DFT results

formula	space group	system	functional	remark	result
Cd2 Ge2 Sr1(100) slab	#139	6.7 Å film	DFT-PBEsol	-	electronic density of states near the Fermi level (within about 0.2 eV) 0.480 states/eV per atom
Au2 In2 Ni3	#166	-	SOGGA	-	E_form -0.1 eV/atom
nickel (Ni)	#225	substitutional Cr, 1 in 27	DFT-r2SCAN	-	electronic density of states near the Fermi level (within about 0.4 eV) 1.185 states/eV per atom; spin polarization near EF -59.11 %; largest single-site spin moment (m_max) 2.608 Bohr magnetons
RhBi2	P-1	neutral O interstitial, 24-atom cell, Bi-rich	DFT-HSE06	doubtful: it includes the strain energy of another functional's geometry	formation energy E_f 0.1 eV